Simulation summary

## monoclinic At<sub>2</sub>BrCl<sub>5</sub> (Cm, monoclinic)
r2SCAN+D3(BJ) results
remark: doubtful: it relaxed to a cell whose proportions differ from the given one's by over 8%
direction-averaged optical dielectric constant: 4.502
long-wavelength index of refraction (isotropic average): 2.122

## hexagonal RhZn<sub>2</sub>Ga (P6<sub>3</sub>/mmc, hexagonal)
GAM results
remark: doubtful: it includes the strain energy of another functional's geometry
E<sub>f</sub>: -0.24 eV per atom

## trigonal BaMg<sub>2</sub>P<sub>2</sub>O<sub>8</sub> (P-3, trigonal)
HISS results
computed band gap: 7.58 eV

## trigonal InAl<sub>3</sub>PAs<sub>3</sub> (P3m1, trigonal)
HSE06 results
computed E<sub>g</sub>^dir: 1.836 eV

## tetragonal UCuC<sub>2</sub> (P4/nmm, tetragonal), (100) slab, 3.5-Å-thick slab
PBEsol+SOC results
surface formation energy: 2.27 J/m2

## MnNi<sub>5</sub>, thin (10-10)-oriented layer, thickness ≈ 7 Å, indexed as {11-20} in the underlying hexagonal cell
HSE06 results
work function φ: 4.04 eV

## trigonal niobium monosulfide (NbS) (P3m1, trigonal), Si<sub>Nb</sub> center, 1 out of 18
r2SCAN results
substitution energy E<sub>sub</sub>: 3.18 eV

## tetragonal V<sub>4</sub>Cr<sub>5</sub> (I4/mmm, tetragonal)
HSE06 results
remark: doubtful: it includes the strain energy of another functional's geometry
E<sub>f</sub>: 0.50 eV per atom

## trigonal TaSn<sub>3</sub>S<sub>8</sub> (P-3m1, trigonal), Se<sub>S</sub> center (site 4 of 4), 1 out of 24
r2SCAN+D3(BJ) results
substitution energy E<sub>sub</sub>: 0.34 eV

## Li<sub>3</sub>YAs<sub>2</sub>, thin (10-10)-oriented layer, thickness: approx. 11 Å, indexing: ordered cell, substitution: Ag for outermost Li
optB86b-vdW results
ionization energy: 4.98 eV

## tetragonal NbRuNiAl (I-4m2, tetragonal), Ir<sub>Ru</sub> center, 1 out of 8
SOGGA11 results
density of states N(E) averaged over approximately E<sub>F</sub> ± 0.4 eV: 0.690 states/eV per atom

## tetragonal ScTiAg<sub>4</sub> (P4/mmm, tetragonal), (110) slab, 9.7-Å-thick slab
HSE12 results
work function φ: 3.89 eV